DFT results

NaPrO<sub>2</sub> (#141) | r²SCAN | rms displacement along one axis at 0 K (Na): 0.072 Å | rms displacement along one axis at 0 K (Pr): 0.032 Å | rms displacement along one axis at 0 K (O): 0.060 Å
BaLaMnNbO<sub>6</sub> (#1) | r2SCAN+U | rms displacement along one axis at 0 K (Ba): 0.035 Å | rms displacement along one axis at 0 K (La): 0.037 Å | rms displacement along one axis at 0 K (Mn): 0.042 Å | rms displacement along one axis at 0 K (Nb): 0.032 Å | rms displacement along one axis at 0 K (O): 0.061 Å
iridium oxide (#205) | r²SCAN | rms displacement along one axis at 0 K (Ir): 0.022 Å | rms displacement along one axis at 0 K (O): 0.047 Å
SmPO4 (P21/c) | r²SCAN | rms displacement along one axis at 0 K (Sm): 0.031 Å | rms displacement along one axis at 0 K (P): 0.038 Å | rms displacement along one axis at 0 K (O): 0.056 Å
strontium cobalt tantalum oxide Sr₄CoTaO₈ (Cmmm) | r2SCAN+U | rms displacement along one axis at 0 K (Sr): 0.039 Å | rms displacement along one axis at 0 K (Co): 0.033 Å | rms displacement along one axis at 0 K (Ta): 0.026 Å | rms displacement along one axis at 0 K (O): 0.057 Å
CaRuO<sub>4</sub> (#60) | r²SCAN | rms displacement along one axis at 0 K (Ca): 0.051 Å | rms displacement along one axis at 0 K (Ru): 0.036 Å | rms displacement along one axis at 0 K (O): 0.062 Å
Ba<sub>2</sub>SrIn<sub>2</sub>O<sub>6</sub> (#139) | r²SCAN | rms displacement along one axis at 0 K (Ba): 0.038 Å | rms displacement along one axis at 0 K (Sr): 0.039 Å | rms displacement along one axis at 0 K (In): 0.033 Å | rms displacement along one axis at 0 K (O): 0.067 Å
Er<sub>2</sub>Cu(SO<sub>4</sub>)<sub>2</sub>(TeO<sub>3</sub>)<sub>2</sub> (#2) | r²SCAN | rms displacement along one axis at 0 K (Er): 0.032 Å | rms displacement along one axis at 0 K (Cu): 0.041 Å | rms displacement along one axis at 0 K (Te): 0.033 Å | rms displacement along one axis at 0 K (S): 0.041 Å | rms displacement along one axis at 0 K (O): 0.060 Å